According to HSE06, SnO(SO4) (#15) has a calculated VBM–CBM gap of 4.93 eV.
According to r²SCAN+rVV10, Ag3SnTe3 (#148) has a bulk modulus B0 of 14 GPa.
At the r²SCAN level, Bi3Mo2SbO12 (#1) shows a highest hole effective mass in any crystal direction of 19.11 m₀, a splitting between the top two valence bands at the VBM of 0.58 eV, a smallest separation ΔE_min to the next band for near-edge hole states of 0.48 eV and an energy separation between the VBM and the opposite-spin valence band edge of 0.00 eV.
According to r²SCAN, Zr6Co23 (Fm-3m) has a bulk modulus B0 of 173 GPa.
At the DD-r²SCANH with spin-orbit coupling level, Cu2ZnSiSe2S2 (#7) shows a calculated VBM–CBM gap of 2.70 eV.
At the r²SCAN level, TbMgIn (P-62m) shows a V/N of 25.4 A^3/atom.
According to r²SCAN, MnGa2 (#123) has a bulk modulus B0 of 78 GPa.
At the r²SCAN level, NbSbO5 (Cc) shows a net magnetic moment μ of 0.00 μB per atom.
At the PBEsol level, Er2Ni2Sn (#127) (remark: 4f moments left out) shows a net magnetic moment μ of 0.00 μB per atom.
According to r²SCANh, ZnTa2O6 (Pbcn) has a net magnetic moment μ of 0.00 μB per atom.
At the r²SCAN level, SnGe2O6 (#15) (no spin) shows a calculated minimum direct energy gap of 3.16 eV.
At the DD-RSH-CAM with spin-orbit coupling level, chalcopyrite BeGeP2 shows a calculated bandgap difference (lowest direct − fundamental, DD-RSH-CAM) of 0.24 eV.
According to Boltzmann equation in PET-OMat, on a structure that the potential relaxed and DFT didn't, AuCrO4 (#2) (temperature: 300, grain: 20) has a mean ratio of phonon linewidth to phonon frequency at room temperature from the Boltzmann equation with MLIP force constants of 2.61 %, a ratio of coherences' conductivity κC to total lattice thermal conductivity at room temperature (Boltzmann equation, machine-learned force field) of 3.40 %, a Γ_4ph/Γ_total of heat-carrying modes (300 K, BTE, ML potential) of 7.4 % and a cutoff MFP giving half of the total lattice thermal conductivity at room temperature by the BTE with a machine-learned force field of 50.9 nm.
At the r²SCAN level, Sc6ZnTe2 (#189) shows a volumetric mass density of 4.88 g/cm³, an energy relative to competing phases of 12 meV per atom, an E_coh of 4.06 eV atom⁻¹ and a density of states at the Fermi level of 0.98 per eV per atom.
At the r²SCAN level, the (121) surface of FeAu4 (#87) shows a specific surface energy of 1.04 J/m2.
At the r²SCAN level, the (0001) surface of AlSiSe3 (P-31m) shows an ionization potential (IP) of 6.21 eV.
According to r²SCANh, CdGa4As4S (#8) has an ε∞ of 9.55, a lowest optical phonon frequency ω_opt(Γ) of 55 1/cm and a highest zone-centre vibrational frequency including the LO shift of 329 1/cm.
At the r²SCAN level, Lu3PtAl3Ge2 (#189) shows a bulk modulus B0 of 106 GPa.
At the G₀W₀@r²SCAN level, ZnTiN2 (#33) shows a p-type Fermi surface complexity factor Nv*K* from G0W0 of 6.2, a minimum directional hole effective mass (G₀W₀) of 0.73 m₀, a G₀W₀ quasiparticle hole mass in the direction of largest mass of 8.41 m₀, an assured hole complexity factor (G0W0) of 6.2 and an assured m*_DOS,h (G₀W₀) of 5.68 m₀.
At the HSE06 level, SrAlRuO5 (#15) shows a calculated VBM–CBM gap of 2.40 eV.
At the r²SCAN+DMFT at 600 K with a fixed double counting level, Mn2Fe5Al (I4/mmm) shows a relative resistivity variation (assumed scattering rate 1/τ → 0.1/τ) of 8 %, a DMFT-calculated S²/ρ in the PM phase at 600 K of 0.0 μW/(cm K²) and a paramagnetic DMFT electronic thermal conductivity at 600 K of 15.8 W m-1 K-1.
At the r²SCAN level, the (111) surface of Mg3HfIr4 (#123) shows a specific surface energy of 2.29 J/m2.
At the r²SCAN+U level, Co(IO3)2 (P21) shows a V/N of 14.8 A^3/atom.
At the r²SCAN+rVV10 level, CdSnO3 (Pnma) shows a bulk modulus B0 of 191 GPa. In the lab, CdSnO3 (phase not stated) shows a bulk modulus of 185 GPa.